DFT results

YInSb2S8 (space group C2/m) was studied in r2SCAN+D3(BJ), where its electron effective mass equals 0.56 m0.
Within MS-PBEl, YSeO$_3$F (space group P2$_1$/m, monoclinic) (-1.5% uniaxial strain parallel to [100]) is found to have a calculated minimum direct band gap of 4.594 eV.